Computed values

H₂O₂-mediated oxidation of the SiGe model compound Ge(SiH₃)(OH)₂–H at the Ge–H bond in water (microsolvated by 3 additional waters, 1 mol/L etchant, concerted oxidation) was studied in B3LYP-D4/C-PCM (remark: this method missed its lab check; B3LYP-D4 and ωB97M-V disagree, so the saddle may be misplaced; ωB97M-V's barriers for Ge and SiGe are far above those from measured etch rates), where its Gibbs energy rise at 25 °C (between the two points that set ωB97M-V's barrier) equals 110.9 kJ/mol.
Within B3LYP-D4/C-PCM, the breaking of the Si-O bond in a cluster model of SiO₂, Si(OH)₂F-OSiH₃, on reaction with HF₂⁻ in the aqueous phase (3 extra explicit H2O, [etchant] = 1 M, associative pathway) (remark: this method missed its lab check) is found to have a Gibbs energy rise at 25 °C (between the two points that set ωB97M-V's barrier) of 50.5 kJ/mol.
the aqueous cleavage of the Ge-Ge bond of Ge(SiH3)2(OH)-GeH3 (a cluster model of SiGe) by HF (3 further explicit waters, etchant at 1 mol/L, direct path with no adduct) was studied in B3LYP-D4/C-PCM (remark: this method missed its lab check; ωB97M-V's barriers for Ge and SiGe are far above those from measured etch rates), where its Gibbs energy rise at 25 °C (between the two points that set ωB97M-V's barrier) equals 144.7 kJ/mol.
the aqueous cleavage of the Ge-Si bond of Ge(SiH3)F2-SiH3 (a cluster model of SiGe) by water (3 further explicit waters, in pure water, direct path with no adduct) was studied in B3LYP-D4/C-PCM (remark: this method missed its lab check; ωB97M-V's barriers for Ge and SiGe are far above those from measured etch rates), where its Gibbs energy rise at 25 °C (between the two points that set ωB97M-V's barrier) equals 174.7 kJ/mol.
the breaking of the Ge-Si bond in a cluster model of SiGe, Ge(SiH₃)(OH)₂-SiH₃, on reaction with F⁻ in the aqueous phase (1 further explicit water, etchant at 1 mol/L, associative path) was studied in B3LYP-D4/C-PCM (remark: this method missed its lab check; with so few waters the separated reactants lie too high, so the etchant seems too reactive; ωB97M-V's barriers for Ge and SiGe are far above those from measured etch rates), where its Gibbs energy rise at 25 °C (between the two points that set ωB97M-V's barrier) equals 95.0 kJ/mol.
the aqueous oxidation of the Si-Si bond of SiH(OSiH3)(SiH3)-SiH3 (a cluster model of silicon's native oxide) by peracetic acid (stepwise oxidation mechanism, 3 additional explicit waters, etchant concentration 1 mol/L) was studied in B3LYP-D4/C-PCM (remark: this method missed its lab check), where its Gibbs energy rise at 25 °C (between the two points that set ωB97M-V's barrier) equals 83.9 kJ/mol.
Within B3LYP-D4/C-PCM, aqueous Mo-O scission with HF as the etching species (MoO₂(OH)-OMoO₂OH cluster for MoO₃) (3 additional explicit waters, etchant concentration 1 mol/L, via initial coordination of the entering group to the metal) (remark: this method missed its lab check; the metal has fewer neighbors than in many solids, so may react far more easily than its film; the metal may hold too few waters; ωB97M-V's barriers on metals are below measured ones; forms with a further bridge, which can be much lower, were left out) is found to have a Gibbs energy rise at 25 °C (between the two points that set ωB97M-V's barrier) of 46.0 kJ/mol.
the cleavage of the Si–O bond of Si(OH)₂F-OH by F⁻ in water (3 extra explicit H2O, [etchant] = 1 M, associative pathway) was studied in B3LYP-D4/C-PCM (remark: this method missed its lab check), where its Gibbs energy rise at 25 °C (between the two points that set ωB97M-V's barrier) equals 63.4 kJ/mol.
Within B3LYP-D4/C-PCM, the aqueous cleavage of the Si-N bond of Si(OH)3-NHSiH3 (a cluster model of silicon nitride) by OH⁻ (3 further explicit waters, etchant at 1 mol/L, associative path) (remark: this method missed its lab check; ωB97M-V's Si-N barriers are far below those from measured etch rates) is found to have a Gibbs energy rise at 25 °C (between the two points that set ωB97M-V's barrier) of 75.8 kJ/mol.
the aqueous cleavage of the Si-N bond of Si(NH2)3-NH2 (a cluster model of silicon nitride) by H2SO4 (3 further explicit waters, etchant at 1 mol/L, its parts already together, associative path) was studied in B3LYP-D4/C-PCM (remark: this method missed its lab check; ωB97M-V's Si-N barriers are far below those from measured etch rates), where its Gibbs energy rise at 25 °C (between the two points that set ωB97M-V's barrier) equals 33.3 kJ/mol.
Within B3LYP-D4/C-PCM, the aqueous cleavage of the Si-O bond of SiH-O at a corner of the cage Si4O6, whose other corners bear H (a cluster model of hydrogen silsesquioxane) by HF (3 extra explicit H2O, [etchant] = 1 M, associative pathway) (remark: this method missed its lab check) is found to have a Gibbs energy rise at 25 °C (between the two points that set ωB97M-V's barrier) of 31.0 kJ/mol.
the aqueous cleavage of the Si-Si bond of SiH(SiH3)2-SiH3 (a cluster model of silicon) by F⁻ with NH4⁺ (3 further explicit waters, etchant at 1 mol/L, its parts already together, associative path) was studied in B3LYP-D4/C-PCM (remark: this method missed its lab check), where its Gibbs energy rise at 25 °C (between the two points that set ωB97M-V's barrier) equals 146.2 kJ/mol.